First-principles data

Q: What does r2SCAN+SOC give for a neutral native C interstitial (C<sub>i</sub>) in hexagonal InZr<sub>4</sub>C<sub>2</sub>S (P-6m2, no. 187) (cell size N<sub>atoms</sub> = 32) (remark: doubtful: the average over energy may be far from the value at the Fermi level itself, and can even change the other way)?
A: The DOS within ~0.4 eV of E<sub>F</sub> is 0.328 states/eV per atom.

Q: What does PBEsol give for Fe substituting for Co (Fe<sub>Co</sub>) in cubic HfTiMoCo intermetallic (F-43m, no. 216) (1-in-8 replacement)?
A: The DOS within ~0.4 eV of E<sub>F</sub> is 0.928 states/eV per atom, the electron spin polarization in an energy window around E<sub>F</sub> is -7.97 % and the largest atomic spin magnetic moment is 0.805 μ_B.

Q: What does LDA give for monoclinic PdNb<sub>2</sub>Se<sub>6</sub> (palladium niobium selenide) (C2/m, no. 12)?
A: The DOS within ~0.4 eV of E<sub>F</sub> is 0.234 states/eV per atom.

Q: What does r2SCAN give for Mg4Cr4Fe8B15C (Fmm2)?
A: The DOS within ~0.4 eV of E<sub>F</sub> is 0.348 states/eV per atom, the electron spin polarization in an energy window around E<sub>F</sub> is -21.89 % and the largest atomic spin magnetic moment is 1.642 μ_B.

Q: What does HISS give for monoclinic Ge<sub>5</sub>Si<sub>2</sub>C (Pm, no. 6)?
A: The DOS within ~0.4 eV of E<sub>F</sub> is 0.034 states/eV per atom.

Task: estimate the LDA result for Ca substituting for Ru (Ca<sub>Ru</sub>) in orthorhombic RuB<sub>2</sub> (1-in-8 replacement).
Answer: DOS within ~0.4 eV of E<sub>F</sub> 0.290 states/eV per atom

Q: What does r2SCAN-L give for a neutral vacant Al site (Va<sub>Al</sub>) in cubic ZrNbAl<sub>4</sub> intermetallic (F-43m, no. 216) (cell size N<sub>atoms</sub> = 24)?
A: The DOS within ~0.4 eV of E<sub>F</sub> is 0.317 states/eV per atom.

Task: estimate the HSE06 result for C substituting for N (C<sub>N</sub>) (site 2 of 2) in trigonal Hf<sub>2</sub>Ti<sub>3</sub>N<sub>4</sub> (hafnium titanium nitride) (P-3m1, no. 164) (1-in-16 replacement).
Answer: DOS within ~0.4 eV of E<sub>F</sub> 0.317 states/eV per atom